DFT results

[DFT-PBEsol] cubic diamond (carbon), (111) surface plane, 10.3 Å film with H-terminated surfaces: distance between the slab's top and bottom atomic planes, not counting H = 8.685 Å, minimum interatomic distance excluding H atoms = 1.531 Å
[DFT-PBE] (110) zinc-blende silicon carbide surface, 7.7 Å film with H-terminated surfaces: distance between the slab's top and bottom atomic planes, not counting H = 6.161 Å, minimum interatomic distance excluding H atoms = 1.875 Å
[DFT-PBE] (112̄0) trigonal ordered Sn₀.₂₅Si₀.₇₅ surface [P3m1], 4.1 Å film with H-terminated surfaces: distance between the slab's top and bottom atomic planes, not counting H = 2.150 Å, minimum interatomic distance excluding H atoms = 2.356 Å
[DFT-PBEsol] (100) orthorhombic ordered Sn₀.₅Ge₀.₅ surface [Pmma], 10.8 Å film with H-terminated surfaces: distance between the slab's top and bottom atomic planes, not counting H = 8.703 Å, minimum interatomic distance excluding H atoms = 2.456 Å
[DFT (r2SCAN)] (110) zinc-blende Si₀.₅Ge₀.₅ surface [F4̄3m], 15.7 Å film with H-terminated surfaces: distance between the slab's top and bottom atomic planes, not counting H = 13.67 Å, minimum interatomic distance excluding H atoms = 2.383 Å
[DFT-PBE] (100) monoclinic ordered Sn₀.₂Ge₀.₈ surface [C2/m], 6.1 Å film with H-terminated surfaces: distance between the slab's top and bottom atomic planes, not counting H = 5.034 Å, minimum interatomic distance excluding H atoms = 2.450 Å
[DFT-PBE] (001) monoclinic GeSi₂ surface [C2/c], 9.7 Å film with H-terminated surfaces: distance between the slab's top and bottom atomic planes, not counting H = 7.216 Å, minimum interatomic distance excluding H atoms = 2.352 Å
[DFT-PBEsol] (001) silicon surface, 6.8 Å film with H-terminated surfaces: distance between the slab's top and bottom atomic planes, not counting H = 5.377 Å, minimum interatomic distance excluding H atoms = 2.339 Å
[DFT-PBEsol] (100) orthorhombic GeSi₅ surface [Imm2], 5.8 Å film with H-terminated surfaces: distance between the slab's top and bottom atomic planes, not counting H = 3.874 Å, minimum interatomic distance excluding H atoms = 2.344 Å
[DFT-PBE] (010) orthorhombic ordered Si₀.₇₅Ge₀.₂₅ surface [Imm2], 6.4 Å film with H-terminated surfaces: distance between the slab's top and bottom atomic planes, not counting H = 3.955 Å, minimum interatomic distance excluding H atoms = 2.355 Å
[DFT (r2SCAN)] (112̄0) trigonal ordered Ge₀.₇₅Sn₀.₂₅ surface [P3m1], 4.2 Å film with H-terminated surfaces: distance between the slab's top and bottom atomic planes, not counting H = 2.151 Å, minimum interatomic distance excluding H atoms = 2.427 Å
[DFT-PBE] (0001) lonsdaleite germanium surface, 6.7 Å film with H-terminated surfaces: distance between the slab's top and bottom atomic planes, not counting H = 4.081 Å, minimum interatomic distance excluding H atoms = 2.476 Å
[DFT-PBEsol] (010) orthorhombic Ge₅Si surface [Imm2], 18.0 Å film with H-terminated surfaces: distance between the slab's top and bottom atomic planes, not counting H = 15.87 Å, minimum interatomic distance excluding H atoms = 2.394 Å
[DFT-PBE] (112̄0) rhombohedral ordered Sn₀.₂₅Si₀.₂₅Ge₀.₅ surface [R3m], 8.4 Å film with H-terminated surfaces: distance between the slab's top and bottom atomic planes, not counting H = 6.490 Å, minimum interatomic distance excluding H atoms = 2.419 Å
[DFT-PBEsol] (100) tetragonal SnSi₅ surface [I4̄m2], 7.9 Å film with H-terminated surfaces: distance between the slab's top and bottom atomic planes, not counting H = 6.114 Å, minimum interatomic distance excluding H atoms = 2.342 Å
[DFT-PBE] (100) orthorhombic Si₃GeSn₂ surface [Imm2], 4.2 Å film with H-terminated surfaces: distance between the slab's top and bottom atomic planes, not counting H = 2.252 Å, minimum interatomic distance excluding H atoms = 2.343 Å
[DFT (r2SCAN)] SiSn [P63mc], (11-20) surface, 6.3 Å film, hydrogen-capped: distance between the slab's top and bottom atomic planes, not counting H = 4.183 Å, minimum interatomic distance excluding H atoms = 2.586 Å
[DFT-PBE] (112̄0) trigonal Ge₂Sn surface [P3̄m1], 8.6 Å film with H-terminated surfaces: distance between the slab's top and bottom atomic planes, not counting H = 6.492 Å, minimum interatomic distance excluding H atoms = 2.479 Å
[DFT-PBEsol] (100) orthorhombic SnGeSi surface [Imm2], 4.1 Å film with H-terminated surfaces: distance between the slab's top and bottom atomic planes, not counting H = 2.364 Å, minimum interatomic distance excluding H atoms = 2.335 Å
[DFT-PBEsol] (112̄0) trigonal ordered Sn₀.₇₅Si₀.₂₅ surface [P3m1], 6.6 Å film with H-terminated surfaces: distance between the slab's top and bottom atomic planes, not counting H = 4.556 Å, minimum interatomic distance excluding H atoms = 2.586 Å
[DFT-PBEsol] (112̄0) trigonal Si₃Ge₂Sn surface [P3m1], 8.0 Å film with H-terminated surfaces: distance between the slab's top and bottom atomic planes, not counting H = 6.461 Å, minimum interatomic distance excluding H atoms = 2.344 Å
[DFT-PBEsol] (101̄0) hexagonal diamond tin surface [P6₃/mmc], 12.0 Å film with H-terminated surfaces: distance between the slab's top and bottom atomic planes, not counting H = 9.196 Å, minimum interatomic distance excluding H atoms = 2.811 Å
[DFT-PBEsol] SnSi2 [I41/amd], (100) surface, 6.1 Å film, hydrogen-capped: distance between the slab's top and bottom atomic planes, not counting H = 4.217 Å, minimum interatomic distance excluding H atoms = 2.333 Å